Q: What does r²SCAN give for CdF₄H₂ [Fddd, No. 70]?
A: The enthalpy of formation is -2.0 eV/atom.

Task: estimate the LAK result for BaGa₂Ir [P6₃/mmc, No. 194] (remark: doubtful: it includes the strain energy of another functional's geometry).
Answer: enthalpy of formation -0.6 eV/atom

Task: estimate the vdW-DF2 result for CrMn₄Nb₅ [P4/mmm, No. 123] (remark: doubtful: it includes the strain energy of another functional's geometry).
Answer: enthalpy of formation -0.1 eV/atom

Q: What does r²SCAN give for NbS₃SeSn [P3m1, No. 156] (remark: doubtful: it includes the strain energy of another functional's geometry)?
A: The enthalpy of formation is -0.8 eV/atom.

Task: estimate the vdW-DF-cx result for Al₂Cd₃O₆ [R3m, No. 160] (remark: doubtful: it includes the strain energy of another functional's geometry).
Answer: enthalpy of formation -1.9 eV/atom

Task: estimate the optB88-vdW result for TiVCu [Cmmm] (remark: doubtful: it includes the strain energy of another functional's geometry).
Answer: enthalpy of formation 0.0 eV/atom

Task: estimate the r²SCAN result for Co₃Pd₄Sn₂ [C2/m, No. 12] (remark: doubtful: it includes the strain energy of another functional's geometry).
Answer: enthalpy of formation -0.1 eV/atom

Q: What does r²SCAN give for As₃Ga₂In₂P [F-43m, No. 216]?
A: The enthalpy of formation is -0.4 eV/atom.

Task: estimate the r2SCAN+D3(BJ) result for As₂CsMg₄Sb [P4/mmm, No. 123] (remark: doubtful: it includes the strain energy of another functional's geometry).
Answer: enthalpy of formation -0.7 eV/atom

Task: estimate the LDA result for Mo₅TaW₂ [P4₂/mmc, No. 131] (remark: doubtful: it includes the strain energy of another functional's geometry).
Answer: enthalpy of formation -0.1 eV/atom

Q: What does WC give for double perovskite Ca₂LaO₆Ta (remark: doubtful: it includes the strain energy of another functional's geometry)?
A: The enthalpy of formation is -3.4 eV/atom.

Q: What does r2SCAN+D3(BJ) give for PtSe₆SnZr [P3m1, No. 156]?
A: The enthalpy of formation is -0.8 eV/atom.

Task: estimate the vdW-DF-cx result for HfMo₃N₄ [C2/m, No. 12] (remark: doubtful: it includes the strain energy of another functional's geometry).
Answer: enthalpy of formation -1.1 eV/atom

Task: estimate the GGA-PBEsol result for Ti6C [P-31m].
Answer: enthalpy of formation -0.2 eV/atom

Q: What does SevenNet-l3i5 (machine-learned potential) give for CrS₂ [Fd-3m, No. 227] (remark: doubtful: it includes the strain energy of another functional's geometry)?
A: The enthalpy of formation is -0.5 eV/atom.

Task: estimate the GGA-PBEsol result for Cs2NaNbOH5 [I4mm].
Answer: enthalpy of formation -0.5 eV/atom